Computed values

the aqueous cleavage of the Si-C bond of Si(OH)3-C≡CH (a cluster model of a low-k film, as made or after a plasma) by acid hydrolysis with H3O⁺, 3 further explicit waters, etchant at 1 mol/L, associative path / PBE0-D3(BJ)/SMD//B3LYP-D4 (remark: this method missed its lab check; the change with temperature is unreliable; probably too high, as the hydronium must stay beside the bond) / log10 of the reaction rate per bond in 1/s from the Eyring equation at 80 °C with 1 M etchant: -10.1 / log10 of the reaction rate per bond in 1/s from the Eyring equation at 160 °C with 1 M etchant: -7.8
aqueous cleavage of the Si-F bond of Si(OSiH3)3-F (a cluster model of fluorinated SiO2) by water (helped by F⁻), 3 further explicit waters, etchant at 1 mol/L, associative path / LC-ωPBE-D3(BJ)/SMD//B3LYP-D4 (remark: this method missed its lab check; the change with temperature is unreliable) / log10 of the reaction rate per bond in 1/s from the Eyring equation at 80 °C with 1 M etchant: 2.5
the aqueous cleavage of the Si-O bond of Si(OH)3-OAs(OH)2 (a cluster model of arsenic-doped oxide) by water (helped by H3PO4), 3 further explicit waters, etchant at 1 mol/L, associative path / r2SCAN-D4/SMD//B3LYP-D4 (remark: this method missed its lab check; the change with temperature is unreliable) / log10 of the reaction rate per bond in 1/s from the Eyring equation at 80 °C with 1 M etchant: 1.8 / log10 of the reaction rate per bond in 1/s from the Eyring equation at 160 °C with 1 M etchant: 1.7
Si–N bond scission by aqueous HF/CH3COOH in the SiN_x model cluster Si(OH)3-NHSiH3, 3 further explicit waters, etchant at 1 mol/L, its parts already together, associative path / r2SCAN-D4/SMD//B3LYP-D4 (remark: this method missed its lab check; the change with temperature is unreliable; ωB97M-V's Si-N barriers are far below those from measured etch rates) / log₁₀(k_TST/s⁻¹) per bond (80 °C, [preassociated etchant] = 1 M): 6.8
Si-Si scission by F⁻(aq) (Si model cluster: SiH2(OH)-SiH2SiH3), 3 further explicit waters, etchant at 1 mol/L, associative path / PBE0-D3(BJ)/SMD//B3LYP-D4 (remark: this method missed its lab check; the change with temperature is unreliable) / log10 of the reaction rate per bond in 1/s from the Eyring equation at 80 °C with 1 M etchant: 3.5
hydrolysis of the Si–Br bond in SiH2(SiH3)–Br (a cluster model of halogen-etched silicon) in aqueous solution, 3 further explicit waters, in pure water, associative path / ωB97M-V/C-PCM//B3LYP-D4 (remark: this method missed its lab check; the change with temperature is unreliable; rough, as its top isn't a saddle) / log10 of the pseudo-first-order Eyring rate constant per bond in s⁻¹ at 80 °C in pure water: 7.7 / log10 of the pseudo-first-order Eyring rate constant per bond in s⁻¹ at 160 °C in pure water: 7.4
aqueous cleavage of the B-N bond of B(OH)2-NHB(NH2)2 (a cluster model of boron nitride) by F⁻, 3 further explicit waters, etchant at 1 mol/L, associative path / r2SCAN-D4/SMD//B3LYP-D4 (remark: this method missed its lab check; the change with temperature is unreliable) / log10 of the reaction rate per bond in 1/s from the Eyring equation at 80 °C with 1 M etchant: 1.8
F⁻ attack on a Sn(OH)3-OSn(OH)3 cluster representing SnO2 with Sn–O bond rupture in aqueous medium, 3 further explicit waters, etchant at 1 mol/L, a path on which the metal first binds the new group / PBE0-D3(BJ)/SMD//B3LYP-D4 (remark: this method missed its lab check; the change with temperature is unreliable; another path, with a much lower barrier, may be taken instead; the metal has fewer neighbors than in many solids, so may react far more easily than its film; the metal may hold too few waters; ωB97M-V's barriers on metals are below measured ones; forms with a further bridge, which can be much lower, were left out) / log10 of the reaction rate per bond in 1/s from the Eyring equation at 80 °C with 1 M etchant: 7.6
HF-mediated Si–N bond scission in the SiBN model cluster Si(OH)3-NHBH2 in water, 3 further explicit waters, etchant at 1 mol/L, associative path / ωB97M-V/C-PCM//B3LYP-D4 (remark: this method missed its lab check; the change with temperature is unreliable; ωB97M-V's Si-N barriers are far below those from measured etch rates) / log10 of the reaction rate per bond in 1/s from the Eyring equation at 80 °C with 1 M etchant: -0.6
H3PO4-assisted Si(NH2)2F-NHSiH3 + H2O reaction (aqueous Si–N cleavage, silicon nitride cluster model), 3 further explicit waters, etchant at 1 mol/L, associative path / LC-ωPBE-D3(BJ)/SMD//B3LYP-D4 (remark: this method missed its lab check; the change with temperature is unreliable; probably overstates the barrier, as another protonated group would leave first; ωB97M-V's Si-N barriers are far below those from measured etch rates) / log10 of the reaction rate per bond in 1/s from the Eyring equation at 80 °C with 1 M etchant: -1.9 / log10 of the reaction rate per bond in 1/s from the Eyring equation at 160 °C with 1 M etchant: 0.9
reaction of the OH⁻ anion with GeH2(OH)–SiH3 (model compound for SiGe) that cleaves the Ge–Si linkage in water, 3 further explicit waters, etchant at 1 mol/L, associative path / ωB97M-V/C-PCM//B3LYP-D4 (remark: this method missed its lab check; the change with temperature is unreliable; ωB97M-V's barriers for Ge and SiGe are far above those from measured etch rates) / log10 of the reaction rate per bond in 1/s from the Eyring equation at 80 °C with 1 M etchant: -0.2
the aqueous oxidation of the Ge-Si bond of Ge(SiH3)(OH)2-SiH3 (a cluster model of SiGe) by HO2⁻, 4 further explicit waters, etchant at 1 mol/L, multistep oxidation / LC-ωPBE-D3(BJ)/SMD//B3LYP-D4 (remark: this method missed its lab check; the change with temperature is unreliable; ωB97M-V's barriers for Ge and SiGe are far above those from measured etch rates) / log10 of the reaction rate per bond in 1/s from the Eyring equation at 80 °C with 1 M etchant: 4.5